amorphous InGaZnO₄ quenched at 3 K/ps, Ga atom (bonded to 4 O; 3.87 Å from the defect) (the lower in shift of 2 such) at interstitial H (charge -1; as H on metal; nearest metals Zn at 1.8 Å, In at 1.9 Å, Zn at 2.5 Å, In at 3.4 Å and Zn at 3.5 Å); r2SCAN (remark: not checked against measurements; a learned potential made the glass; usually not the lowest form at this charge; includes a lasting rearrangement of the glass; without the cell's charged background, about 0.2 eV higher per unit of positive charge; with the core hole its sign may differ); initial-state ΔBE(Ga 1s) vs. the Ga mean in the defect-free film: -0.04 eV; change in the atom's initial-state Ga 1s binding energy on introducing the defect: 0.15 eV